TaNbN2 [Imm2], Zr_{Nb}, with 20% zirconium by rSCAN => theoretical widest gap near the Fermi level 0.526 eV, theoretical gap between filled and empty levels 0.000 eV
(100) HfPtNiZn surface [I-4m2], t_film = 5.9 Å by PET-OMat-S (machine-learned potential) => surface energy 1.7 J/m2
(100) KCd2F5 surface [Immm], t_film = 7.0 Å by r²SCAN => ionization potential 7.4 eV
Cs3PtO4 [I4/mmm], F substituting for O, 1 in 16 by GGA-PBEsol => substitution energy -2.5 eV
ScInBiO2 [I4mm] by MS1 => density of states within about 0.4 eV of the Fermi level 0.203 states/eV per atom
(100) LaSnSe surface [P4/nmm], t_film = 16.7 Å by r²SCAN+SOC => surface energy 0.9 J/m2
Cu2HgPbSe4 [Amm2] by r²SCAN => density of states within about 0.4 eV of the Fermi level 0.485 states/eV per atom
HfPd4Zn5 [P4/mmm] by WC => density of states within about 0.2 eV of the Fermi level 0.405 states/eV per atom
(101) Sc4HfPd5 surface [P4/mmm], t_film = 12.8 Å by r²SCAN => density of states within about 0.2 eV of the Fermi level 0.670 states/eV per atom
Ag4Zn [C2/m], In_{Zn}, 1 out of 7 by r²SCAN+SOC => density of states within about 0.4 eV of the Fermi level 0.252 states/eV per atom
Y5RhPd4 [P4/mmm] by PET-OMat-S (machine-learned potential) => volume 21 Å³/atom
BaIr [P63/mmc] by r²SCAN => density of states within about 0.2 eV of the Fermi level 1.335 states/eV per atom